Calculated properties

| crystal | symmetry | case | method | mean atomic volume [Å3/atom] |
|---|---|---|---|---|
| W3Mo3B2P2 | Amm2 | (001) in-plane biaxial strain of +2% | GGA-PBE | 13.4 |